Computed values

crystal  case  method  remark  result
Σ7 (321)[-111] symmetric tilt grain boundary in bcc W  pulled along its normal at 0 K with the lateral lattice held, 60-site bicrystal 5.5 Å across at its narrowest with boundaries 13 Å apart, 520 eV cutoff, strain counted from the clean bicrystal's length, tension positive  r2SCAN  not fully relaxed  σn at ε = 15% 18.8 GPa; σn at ε = 18% 19.2 GPa
Cl atom transfer from adsorbed Al(CH2CHCH2)Cl to the Al-terminated Ni2Al3(10-11) surface, leaving Al(CH2CHCH2)*  -  rev-vdW-DF2  this method missed its lab check  reaction barrier measured from the adsorbed reactant 0.20 eV
antiferrodistortive TiSrO3  Hg_Ti, charge -1, spin 1/2, about C1 symmetry, nucleus: O with 1 Ti at 1.76 Å, 1 Hg at 2.26 Å and 3 Sr at 2.48 to 2.88 Å, 2.26 Å from the atom with the most spin  PBEsol on HSE06 geometries  this charge is never the stable one; some of the distortion may be the host's own  isotropic hyperfine parameter a for ¹⁷O 4.38 MHz; anisotropic ¹⁷O hyperfine coupling constant b (A∥ = a + 2b) 0.20 MHz; ¹⁷O NQCC 1.14 MHz; site spin magnetisation (Voronoi-cell integration) -0.003 electrons
bare β-Ga2O3 (010) surface  O atom (bonded to C, and to Ga of the surface; O-C 1.25 Å, O-surface Ga 1.98 Å) of intact adsorbed Mo(CO)6, coverage 0.73 per nm²  r2SCAN on r2SCAN+rVV10 geometries  the surface is metastable, as it has a lower form  ground-state partial charge on O from Bader analysis -1.24 e; Bader charge of O with the core hole (hole charge included) -0.75 e; adsorbate Bader electron gain in the core-hole state (overstates charge transfer) 0.29